DFT results

substitutional Ti on Mo sites at the MoSi<sub>2</sub>(110)/TaN(0001) interface (tetragonal MoSi<sub>2</sub>, Ta-terminated WC-type TaN), areal solute density 1/0.71 nm⁻², commensurate 4:9 surface cells, θ = 0.1°, ε(TaN) = 2.8%, 2.5% by r2SCAN (remark: not checked against measurements; an idealized interface, with no sites tried inside the TaN; the host has moments that may be an artifact; the conductor would break within itself first) => surface segregation energy of a substitutional solute from bulk MoSi<sub>2</sub> onto the MoSi<sub>2</sub> fracture surface (< 0 when bound) -0.92 eV
tetragonal MoSi<sub>2</sub>(110) ∥ 3C-SiC(111) (Si-terminated) coincidence interface with Cu on an Si site, areal solute density 1/0.71 nm⁻², commensurate 4:9 surface cells, θ = 0.1°, ε(SiC) = -2%, -2.3% by r2SCAN (remark: not checked against measurements; an idealized interface, with no sites tried inside the SiC; includes a transfer of charge that parted faces wouldn't have) => FS segregation energy on the SiC side of the fracture with respect to substitutional solute in bulk MoSi<sub>2</sub> (negative favors segregation) 0.16 eV
S substituting for Si at the coincidence interface of tetragonal MoSi2(110) with bcc Ta(110), one solute atom per 1.06 nm², matched at 3:7 surface cells, rotated by 24.7°, Ta strained by 1.4% and -3.1% by r2SCAN (remark: not checked against measurements; an idealized interface, with no sites tried inside the Ta; the conductor would break within itself first) => surface segregation energy of a substitutional solute from bulk MoSi<sub>2</sub> onto the MoSi<sub>2</sub> fracture surface (< 0 when bound) -2.58 eV